Calculated properties

bare Mo(110), C atom (bonded to H, 2 C and Co; one of 3 alike) of intact adsorbed CoCp2, coverage 0.89 per nm² | RPBE ΔSCF on r2SCAN+rVV10 geometries (remark: not checked against measurements; partly dissociated, with a bond stretched by over 18%) | work-function-corrected C 1s binding energy shift vs. C with 4 bonded H neighbours in CH₄ vapour (Φ of the adsorbate-free surface added) -2.31 eV
excess oxygen atom in a-Cu₅₀Zr₅₀, in one cell, at the highest saddle of the easiest endless path, with nearby atoms Zr 2.11, Zr 2.13, Cu 2.17, Zr 2.28, Zr 2.38 Å away | DFT-r2SCAN (remark: a learned potential made the glass; no mode is imaginary here, as the unstable one also moves the host) | O vibrational frequency (frozen host, lowest of three modes) 134 cm-1 | middle of the three O normal-mode frequencies in a rigid host 239 cm-1 | highest of the three normal-mode frequencies of oxygen in a rigid host 462 cm-1
beta-Ga2O3 (C2/m), C on O's site next to Mg on Ga's site, charge 0, spin 1/2, on the O site with 3 Ga at a mean 1.91 Å and the Ga site with 6 O at a mean 2.00 Å, about C1 symmetry, nucleus: Ga with 6 O at 1.89 to 2.09 Å, 4.47 Å from the atom with the most spin | r2SCAN on HSE06 geometries (remark: the isotropic part lacks core polarization; in a test radical the isotropic part was over 25% off the all-electron value) | ⁶⁹Ga isotropic hyperfine coupling 22.2 MHz | axial hyperfine coupling constant b of ⁶⁹Ga (with A∥ = a + 2b) 1.30 MHz
reactant complex of the gas-phase abstraction Pt(CH3)2(cod) + Br → Pt(cyclo[CH2CH2CHCHCH2CHCHCH])(CH3)2 + HBr, doublet; cod: 1,5-cyclooctadiene | ωB97X-D3(BJ) | r_C–H (bond cleaved in the reaction) 1.10 angstrom | Mayer bond order for the carbon–hydrogen bond that undergoes cleavage in the reaction 0.93 | bromine–hydrogen distance for the bond that the reaction forms 2.84 angstrom | Br-H Mayer bond order (bond formed by the reaction) 0.00
monoclinic ZrO₂ (P2₁/c, monoclinic), Sr–C defect pair (Sr_Zr–C_O), charge -1, spin 1/2, on the O site with 3 Zr at a mean 2.09 Å, about C1 symmetry, nucleus: Zr with 6 O at 2.04 to 2.32 Å and 1 C at 2.27 Å, 2.27 Å from the atom with the most spin | DFT-HSE06 (remark: the isotropic part is numerically unsure by about 3 MHz; the isotropic part lacks core polarization) | zirconium-91 principal hyperfine coupling (smallest in magnitude) 11.0 MHz | ⁹¹Zr principal hyperfine coupling constant of intermediate magnitude 14.3 MHz | A(⁹¹Zr) principal value (largest in magnitude) 15.0 MHz
amorphous SiO2 with 4.1 OH per nm², band of the symmetric C-H stretch of CH2 bonded to C and N (the lower in wavenumber of 2 such; one mode per cell) at the reacting site before the step (O)2Hf(NEtMe)2* + H2O → (O)2Hf(NEtMe)(OH)* + HNEtMe (earlier: Hf(NEtMe)4 binds at O-H and loses NEtMe as HNEtMe, then the grafted group loses NEtMe as HNEtMe to another O-H), 1.5 nm² cell | r2SCAN+rVV10 (remark: not checked against measurements; one small patch, and a learned potential made the glass) | out-of-plane IR intensity per cell 42 km/mol
In–O bond cleavage in InF₂(H₂O)-OIn(OH)₂(H₂O) (a cluster model of In₂O₃) by OH⁻ in aqueous solution, microsolvated by 3 additional H2O, c(etchant) = 1 mol/L, bond hydrolysis | ωB97M-V/SMD//B3LYP-D4 (remark: this method missed its lab check; includes the metal's uptake of water; the metal may hold too few waters; forms with a further bridge, which can be much lower, were left out) | ΔG(separated reactants → TS) at 25 °C for In–O rupture -65.7 kJ mol⁻¹ | G_rel of the product complex (25 °C, reference: infinitely separated reactants) -71.2 kJ mol⁻¹
hydroxylated m-HfO₂(1̄11) with 2.3 terminal and 2.3 bridging OH groups per nm², band of the Hf-O stretch of O bonded to Hf and Si (mixed with the antisymmetric Hf-O stretch of O bonded to three Hf and Si; one mode per cell) at the reacting site after the step O-H* + SiCl4 → O-SiCl3* + HCl, 1.3 nm² surface cell | DFT-PBEsol (remark: not checked against measurements; the product may have lower forms) | out-of-plane IR intensity per cell 13 km/mol
amorphous In-Ga-Zn oxide (In:Ga:Zn = 1:2:1), Ga atom (bonded to 5 O; 3.12 Å from the defect) at interstitial H (charge +1; as a hydroxyl; nearest metals Ga at 2.5 Å, In at 2.7 Å, In at 3.0 Å, Zn at 3.0 Å and Ga at 3.1 Å) | LAK on r2SCAN geometries (remark: such values missed their lab check; a learned potential made the glass) | nuclear quadrupole coupling constant C_Q of ⁷¹Ga -11.1 MHz
In–As bond cleavage in In(OH)₂(H₂O)-AsH₂ (a cluster model of InAs) by OH⁻ in aqueous solution, microsolvated by 4 additional H2O, c(etchant) = 1 mol/L, bond hydrolysis | r2SCAN-D4/SMD//B3LYP-D4 (remark: this method missed its lab check; the metal has fewer neighbors than in many solids, so may react far more easily than its film; the metal may hold too few waters; ωB97M-V's barriers on metals are below measured ones) | largest free energy barrier at 25 °C measured from the reactants or any preceding minimum 102.2 kJ mol⁻¹ | lg(k/s⁻¹) per bond from Eyring theory at 25 °C and c(etchant) = 1 mol/L -5.1
NiSi(010) (clean surface, Pnma indexing, b = shortest axis), C atom (bonded to 3 C) of intact adsorbed Ru(EtCp)2, 0.44 nm⁻² coverage | PBEsol ΔSCF on r2SCAN+rVV10 geometries (remark: its lab check passed, but had no case like this; the thin slab distorts; the surface is metastable, as it has a lower form; partly dissociated, with a bond stretched by over 18%) | BE(C 1s) relative to the Fermi edge with single-line experimental calibration 284.15 eV
HfS₂, P-3m1 phase, with 11.1% of Hf replaced by Nb (1.7 × 10^21 cm^-3), periodically doped bulk layered solid, neutral dopants, cell held at the pristine r2SCAN+rVV10 size and shape, no spin-orbit interaction | TASK on r2SCAN+rVV10 geometries (remark: not checked against measurements; its carriers are neither clearly free nor bound) | calculated centroid of the lowest majority-spin Nb-d-derived gap state relative to E_VBM 1.23 eV | calculated bottom of the lowest majority-spin Nb d level in the gap (above the valence band edge) 1.04 eV | calculated top of the lowest Nb d in-gap level, majority spin, above the VBM 1.46 eV | occupancy of the lowest-lying majority-spin Nb d gap state 49 % | share on Nb of the lowest majority-spin Nb d level in the gap 63 %